Computed values

Within r2SCAN+rVV10, Be3HgTe2S2 (Cmm2) is found to have an electron band mass of 0.18 m_e.

Within r2SCAN+rVV10, MgGa$_2$Te$_4$ (I$\bar{4}$2m, tetragonal) is found to have an electron band mass of 0.14 m_e.